First-principles data

monoclinic hafnium dioxide in P2_1/c, As substitutional on O, on O bonded to 4 Hf at 2.20 Å on average, magnetization 0 μB per cell at charge +3 and 1 μB per cell at charge +2, not the lowest-energy form at charge +2; DD-r2SCAN (remark: it has rearranged away from the named sites; one charge is never the lowest (negative U); the host also self-traps holes; such barriers missed their lab check, and real ones can be far lower); classical barrier to hole trapping by the defect in charge state +2, from configuration-coordinate curves 0.97 eV; hole capture barrier from Marcus theory (initial charge state +2) 0.78 eV